Simulation summary

tetragonal Pt2MnTa (P4/mmm) by r2SCAN => ΔEf -0.72 eV atom⁻¹
monoclinic Cu4KAsS4 (P21) by HSE06 => computed band gap 2.25 eV
simple cubic Sb, (1 0 0) surface plane by r2SCAN+rVV10 => work function Φ 4.26 eV; vs measured: Sb (R-3m): work function = 4.7 eV (single crystal, (100) face)
HfRh3B (Pm-3m), (110) surface by r2SCAN+rVV10 => E_surf 2.70 J m⁻²
orthorhombic AlZnSbTe (Pmn21) by HSE06 => ΔEf -0.44 eV atom⁻¹
tetragonal Al12Ca (I4/mmm), (2 1 0) surface plane by r2SCAN => E_surf 0.94 J m⁻²
rock salt InSe (Fm-3m) by r2SCAN => ΔEf -0.55 eV atom⁻¹; vs measured: InSe (phase not stated): formation enthalpy = -118 kJ/mol (powder, 298.15 K, uncertainty 13 kJ/mol, auxiliary data not documented, oxygen combustion calorimetry)
cubic AlCo10B3 (Fm-3m) by r2SCAN => ρ_calc 7.79 g cm⁻³, formation energy with respect to competing phases 65 meV per atom, cohesive energy per atom 5.09 eV atom⁻¹, DOS at EF 0.92 per eV per atom
tetragonal Pt4La4Sr (I4/m) by r2SCAN (remark: with spin-orbit coupling) => formation energy with respect to competing phases 44 meV per atom
orthorhombic Ti2ZrS (Cmcm), (1 0 0) surface plane by r2SCAN => work function Φ 3.18 eV
rhombohedral InCdSbTe (R3m) by r2SCAN+rVV10 => computed band gap 0.50 eV
rhombohedral NbTi7Zn8F48 (R-3) by r2SCAN0 (remark: the magnetic order is undecided) => magnetization M 0.02 Bohr magnetons per atom
tetragonal Ca2Ge7O16 (P-4b2) by r2SCAN => surface oxygen vacancy formation energy 2.18 eV
SrUO4 (R-3m), (01-12) surface by r2SCAN (remark: with the H2O split) => Ead of H2O on a metal(loid) cation -0.97 eV, relative energy of adsorption ΔEad(H2O) − ΔEad(NH3) at a surface metal or metalloid ion -0.35 eV
tetragonal Be3ZnTe4 (I-42m) by HSE06 => computed band gap 2.72 eV
B19 IrMo, (0 0 1) surface plane by LDA => work function Φ 5.34 eV
GeSbSe3 (P-31m) by HSE06+D3 => magnetization M 0.00 Bohr magnetons per atom
orthorhombic Ir5VTi6 (Cmmm) by r2SCAN => ΔEf -0.86 eV atom⁻¹
orthorhombic ordered Cd0.6Zn0.4Te0.2Se0.8 (Imm2) by r2SCAN => ΔEf -0.73 eV atom⁻¹
ZrRu3B (Pm-3m) by r2SCAN => bulk modulus K 252 GPa
CuBeGaTe3 (Cm) by r2SCAN => average volume per atom 25.7 A^3/atom
orthorhombic BeTi4N2 (Cmcm), neutral N vacancy (V_N) by r2SCAN => ΔM_tot per vacancy 0.00 μB
orthorhombic NbAgRb2Te4 (Fddd), neutral Ag vacancy (V_Ag), Ag-rich chemical potentials by r2SCAN+rVV10 => formation enthalpy 1.31 eV
trigonal CuMgLuAs2 (P3m1) by r2SCAN => ΔEf -0.92 eV atom⁻¹